DFT results

r²SCAN gives the Ag_Pd defect (6-fold site) in AlPdLu (P31m, trigonal) (1 in 9) a substitution energy of 1.6 eV. LDA predicts that AlAu2Sr2 (Fdd2, orthorhombic) (remark: doubtful: it includes the strain energy of another functional's geometry) has a ΔHf of -0.7 eV per atom. r²SCAN+D3(BJ)-ATM predicts that a neutral As vacancy (site 4 of 4) in Ga2Al3PAs4 (R3m) (70-atom cell) has a total magnetic moment per cell of 1 Bohr magnetons and a maximum local spin moment of 0.199 Bohr magnetons. r²SCAN predicts that the neutral V_Ni defect (site 1 of 3) in Al6Ni5Pt (Pmmm, orthorhombic) (24-atom cell, from the pure elements) has a defect formation energy of 1.1 eV.